First-principles data

trigonal Zr₉Ga₂C₆ in P-31m by r2SCAN meta-GGA => mean energy for a set of vacant lattice sites 3.02 eV
Zr3Al2Si in Fddd by r2SCAN meta-GGA => mean energy for a set of vacant lattice sites 2.74 eV